Calculated properties

We ran DD-PBE0 on HSE06 geometries on a defect pair of a substitutional Au dopant and a substitutional C dopant (AuSi–CSi) in diamond cubic Si (space group Fd-3m) (charge -1, spin 1, about C3v symmetry, nucleus: Si with 4 Si at 2.36 Å, 7.69 Å from the atom with the most spin, mean of 6 alike) and found that its ∫(ρ↑ − ρ↓) dV over the atom's Voronoi cell is 0.015 electrons. When the reaction Mo(MeCp)(CO)2(NO) → O* + C8H7MoNO2* (Mo(MeCp)(CO)2(NO) = dicarbonyl(methylcyclopentadienyl)(nitrosyl)molybdenum) at a full inhibitor layer of acetic acid (bound by AcOH → C2H3O2* + ½ H2; 7.4 per nm²), less one molecule per cell, on pristine W(110) (1.48 nm² supercell, gas pressure 10 Pa) is calculated with transition-state theory on rev-vdW-DF2//r2SCAN+rVV10 (remark: not checked against measurements; a product has no bond to the surface, and might desorb; its electronic state is in doubt; with estimated vibrations), the log10 of the site-normalized net reaction rate in s⁻¹ at 150 °C, with competing channels neglected is -22.1, the log10 of the site-normalized net reaction rate in s⁻¹ at 250 °C, with competing channels neglected is -18.9 and the log10 of the site-normalized net reaction rate in s⁻¹ at 350 °C, with competing channels neglected is -16.6.